DFT results

We ran HSE06 hybrid DFT on the (001) surface of Ag2In2Te3S in C2 (ending in Ag over Te, from the bulk band edges) and found that its EA is 4.41 eV.

We ran r²SCAN+rVV10 with HSE06 band edges on a Te monovacancy (V_{Te}) in ordered CdTe₀.₅Se₀.₅ in I4̄2d (at the allowed chemical potentials that minimize its formation energy) (remark: further charges may be stable) and found that its midgap formation energy is 1.43 eV.

We ran DD-RSH-CAM on an As-on-Ge substitution (As_{Ge}) in high-temperature germanium(IV) selenide (site multiplicity 4, Wyckoff letter e, coordinates 0.16 0.5 0.3) and found that its ε(+/0) − Ev is 1.61 eV, its Ec − ε(+/0) is 1.64 eV, its ε(0/-) − Ev is 2.05 eV and its Ec − ε(0/-) is 1.20 eV.

When the (110) surface of TmNi4Cd in F-43m (ending in 2 Ni over TmNi2Cd) is calculated with r2SCAN meta-GGA, the electron work function is 4.10 eV.

We ran HSE06 hybrid DFT on a Li interstitial (Liᵢ) in orthorhombic tungstic oxide in Pbcn and found that its ε(+/0) − Ev is 2.88 eV and its Ec − ε(+/0) is 0.00 eV.

When a Li-on-Ca substitution (Li_{Ca}) in anhydrite II (calcium sulphate) is calculated with DD-RSH-CAM (remark: further charges may be stable), the ε(0/-) − Ev is 2.56 eV and the Ec − ε(0/-) is 8.26 eV.

When Sc on Ga's site next to Si on Ga's site in wurtzite GaN in P63mc is calculated with HSE06 hybrid DFT, the pair binding energy (positive if bound) for Fermi level at the valence band maximum is 0.09 eV, the pair binding energy (positive if bound) for Fermi level in the middle of the gap is 0.10 eV, the pair binding energy (positive if bound) for Fermi level at the conduction band minimum is 0.09 eV and the pair binding energy (positive if bound) for neutral defects is 0.09 eV.

When a Nb-on-Hf substitution (Nb_{Hf}) in copper hafnium selenide (Cu₂HfSe₃) in C2/m is calculated with r²SCAN with HSE06 band edges, the ε(+/0) − Ev is 0.62 eV and the Ec − ε(+/0) is 0.65 eV.

When a Hf-on-La substitution (Hf_{La}) in hexagonal lanthanum(III) oxide is calculated with HSE06 hybrid DFT, the emission linewidth at room temperature for electron capture by the +2 charge state is 0.78 eV.

We ran r²SCAN with HSE06 band edges on N on O's site in MgGa2O4 in P4122 (site 8d at 0.26 0.49 0.99) and found that its emission FWHM at room temperature for hole capture in charge state -1 is 0.65 eV.

We ran r2SCAN meta-GGA on a (001) slab of hafnium titanium nitride (Hf₅TiN₆) in C2/m (terminated by a half layer of Hf₂Ti over 3 N) and found that its perpendicular relaxation of the outermost hafnium atoms away from the slab's central plane is -0.16 Å and its perpendicular relaxation of the outermost titanium atoms away from the slab's central plane is -0.39 Å.

When a Cu monovacancy (V_{Cu}) in Cu₂HfTe₂S in C2/m (Wyckoff site 4i, x = 0.29, y = 0, z = 0.58) is calculated with HSE06 hybrid DFT, the ε(0/-) − Ev is 0.02 eV and the Ec − ε(0/-) is 0.38 eV.

We ran HSE06 hybrid DFT on a Te antisite on the Cd site (Te_{Cd}) in ordered Hg₀.₂₅Cd₀.₇₅Te in P4̄m2 (2f site at (0.5, 0.5, 0.25)) and found that its ε(2+/+) − Ev is 0.26 eV, its Ec − ε(2+/+) is 0.86 eV, its ε(+/0) − Ev is 0.32 eV, its Ec − ε(+/0) is 0.79 eV, its ε(0/2-) − Ev is 1.10 eV and its Ec − ε(0/2-) is 0.01 eV.

When Er on Hf's site in orthorhombic-I HfO2 in Pbca is calculated with r²SCAN with HSE06 band edges, the number of unpaired non-4f electrons (q = +1) is 0.00, the number of unpaired non-4f electrons (q = 0) is 1 and the number of unpaired non-4f electrons (q = -1) is 0.00.

We ran HSE06 hybrid DFT on Zn vacancy in Mg2ZnTe3 in Cc and found that its ε(-/2-) − Ev is 0.97 eV and its Ec − ε(-/2-) is 1.96 eV.

When a Mo-on-As substitution (Mo_{As}) in diarsenic pentoxide in P2₁2₁2₁ (4a (0.12, 0.65, 0.9)) is calculated with r²SCAN with HSE06 band edges, the unpaired-spin count for q = +1 is 0.00 and the unpaired-spin count for q = 0 is 1.